First-principles data

| formula | system | functional | remark | transition level above valence band of amorphous Si2N2O (0/-1) [eV] | transition level below conduction band of amorphous Si2N2O (0/-1) [eV] |
|---|---|---|---|---|---|
| Si2N2O on (001)-oriented Si | Si dangling bond (backed by three Si, a centre of the Pb family) near the interface, 0.9 Å deep in Si, measured from interface 1 | DFT-HSE06 | one site in one model; this method failed its lab check | 2.60 | 2.41 |